Calculations on Nb₃Mo₂Ru (P4/mmm) (in the V₃Mo₂Ru lattice) with MS0 yield a density of states within about 0.2 eV of the Fermi level of 0.530 states/eV per atom. Calculations on Ti₂NiAg (P4/mmm) (in the Sc₂NiAg lattice) with PBEsol+SOC yield a density of states within about 0.2 eV of the Fermi level of 1.633 states/eV per atom, a largest spin moment on one atom of 0.545 μB and a largest orbital moment on one atom, in size of 0.007 μB. Calculations on WPtS3Se (P3m1) with HSE06 hybrid DFT yield a density of states within about 0.2 eV of the Fermi level of 0.121 states/eV per atom. With GGA-PBEsol, we obtain for TiZr2Ru (I4/mmm) a density of states within about 0.2 eV of the Fermi level of 0.971 states/eV per atom, a shear modulus (Hill average) of 63.41 GPa, a Young's modulus (Hill average) of 164.6 GPa, an elastic constant C11 of 217.4 GPa, an elastic constant C12 of 125.8 GPa and an elastic constant C13 of 91.01 GPa. Calculations on PbSi3CGe3 (Pmm2) (+3.6% biaxial strain in the (100) plane) with vdW-DF3-opt2 yield a density of states within about 0.2 eV of the Fermi level of 0.056 states/eV per atom, an energy relative to the unstrained cell of 26.36 meV/atom and a mean in-plane stress, positive in tension of 5.292 GPa. With optB88-vdW, we obtain for Ga₅N₄As (Imm2) a density of states within about 0.2 eV of the Fermi level of 0.062 states/eV per atom. Calculations on YNb2Ni2 (I4/mmm) with N12 yield a density of states within about 0.2 eV of the Fermi level of 1.398 states/eV per atom. Calculations on Rh3Cd2Sb (P-3m1) with HSE12s+SOC yield a density of states within about 0.2 eV of the Fermi level of 0.463 states/eV per atom. Calculations on CSi₃ (P6̄m2) with HLE17 yield a density of states within about 0.2 eV of the Fermi level of 0.090 states/eV per atom. With AM05, we obtain for Ta₂Pd (I4/mmm) a density of states within about 0.2 eV of the Fermi level of 0.866 states/eV per atom and a mean Fermi velocity of 4.029 10⁵ m/s. Calculations on diiron carbide (I4/mcm) with WC yield a density of states within about 0.2 eV of the Fermi level of 0.867 states/eV per atom, a spin polarisation near the Fermi level of -37.70 % and a largest spin moment on one atom of 1.794 μB. Calculations on Pt2Pd2Zn (Immm) with r2SCAN meta-GGA yield a density of states within about 0.2 eV of the Fermi level of 0.947 states/eV per atom. Calculations on Ti2NP (P63/mmc) with MS2 yield a density of states within about 0.2 eV of the Fermi level of 0.256 states/eV per atom. Calculations on palladium trifluoride (R3̄c) (strained +5.4% in shear between [11̄00] and [112̄0]) with optB88-vdW yield a density of states within about 0.2 eV of the Fermi level of 0.737 states/eV per atom, an energy relative to the unstrained cell of 1.975 meV/atom and a shear stress of 1.085 GPa. With r2SCAN meta-GGA, we obtain for Mg₆In₂C (P4/mmm) (remark: doubtful: the average over energy may be far from the value at the Fermi level itself, and can even change the other way) a density of states within about 0.2 eV of the Fermi level of 0.335 states/eV per atom. With r2SCAN meta-GGA, we obtain for TaNbGe (I4mm) (in the TaNbSn lattice) a density of states within about 0.2 eV of the Fermi level of 0.467 states/eV per atom, a mean Fermi velocity of 4.839 10⁵ m/s, a Drude plasma energy (mean over directions) of 4.177 eV, a Drude plasma energy (in the basal plane) of 3.866 eV, a Drude plasma energy (along c) of 4.738 eV and a resistivity times mean free path, ρλ (mean over directions) of 16.55 10⁻¹⁶ Ω m². Calculations on Ti₂Si (I4/mcm) with rSCAN yield a density of states within about 0.2 eV of the Fermi level of 0.439 states/eV per atom. Calculations on Au3Li (Pm-3m) with GGA-PBEsol yield a density of states within about 0.2 eV of the Fermi level of 0.310 states/eV per atom, a mean Fermi velocity of 7.318 10⁵ m/s, a Drude plasma energy (mean over directions) of 6.120 eV and a resistivity times mean free path, ρλ (mean over directions) of 13.05 10⁻¹⁶ Ω m². Calculations on Ge₂C (I4̄m2) with r²SCAN+rVV10 yield a density of states within about 0.2 eV of the Fermi level of 0.029 states/eV per atom. Calculations on ordered Sn₀.₅Ge₀.₅ (P6₃mc) with HSE06 hybrid DFT yield a density of states within about 0.2 eV of the Fermi level of 0.011 states/eV per atom. With GGA-PBEsol, we obtain for Ti₆ZnSb₂ (P6̄2m) a density of states within about 0.2 eV of the Fermi level of 0.706 states/eV per atom, a shear modulus (Hill average) of 64.01 GPa, a Young's modulus (Hill average) of 164.1 GPa, an elastic constant C11 of 219.9 GPa, an elastic constant C12 of 94.77 GPa and an elastic constant C13 of 87.35 GPa. With GGA-PBEsol, we obtain for Nb5W2 (R-3m) a density of states within about 0.2 eV of the Fermi level of 0.965 states/eV per atom. With PBEsol+SOC, we obtain for TiNbMo₄ (F4̄3m) a density of states within about 0.2 eV of the Fermi level of 0.816 states/eV per atom. Calculations on TiTa₃Si₂ (Fmm2) (+1.5% (001) biaxial strain) with GGA-PBEsol yield a density of states within about 0.2 eV of the Fermi level of 0.621 states/eV per atom, an energy relative to the unstrained cell of 8.838 meV/atom and a mean in-plane stress, positive in tension of 5.842 GPa. With OFR2, we obtain for Ti₂Rh₄SiGe (Cmmm) (+0.75% (001) biaxial strain) a density of states within about 0.2 eV of the Fermi level of 0.368 states/eV per atom, an energy relative to the unstrained cell of 2.318 meV/atom and a mean in-plane stress, positive in tension of 3.603 GPa. With r2SCAN meta-GGA, we obtain for Cu₂MoBr₆ (R3̄) (-1.2% (0001) biaxial strain) a density of states within about 0.2 eV of the Fermi level of 0.544 states/eV per atom, a spin polarisation near the Fermi level of 98.46 % and a largest spin moment on one atom of 1.984 μB. With r2SCAN meta-GGA, we obtain for HfMn₃CuZn (R3m) a density of states within about 0.2 eV of the Fermi level of 0.832 states/eV per atom. With TM, we obtain for bismuth oxytelluride (I4/mmm) (uniaxially strained by +3% along [001], zero transverse strain) a density of states within about 0.2 eV of the Fermi level of 0.059 states/eV per atom, an energy relative to the unstrained cell of 4.893 meV/atom and a uniaxial stress, positive in tension of 2.893 GPa. With optB88-vdW, we obtain for TaTiSi₂As₂ (P4mm) a density of states within about 0.2 eV of the Fermi level of 0.289 states/eV per atom. Calculations on Ba2Ni3Ga (Pmm2) with optB88-vdW yield a density of states within about 0.2 eV of the Fermi level of 0.837 states/eV per atom. With GGA-PBEsol, we obtain for Pt₂NiCuAl₂ (R3m) (strained +4.5% in shear between [11̄00] and [112̄0]) a density of states within about 0.2 eV of the Fermi level of 0.518 states/eV per atom, an energy relative to the unstrained cell of 0.180 meV/atom and a shear stress of 0.102 GPa. Calculations on Zr₃C (Immm) with SCAN+rVV10 yield a density of states within about 0.2 eV of the Fermi level of 0.827 states/eV per atom and a mean Fermi velocity of 2.949 10⁵ m/s.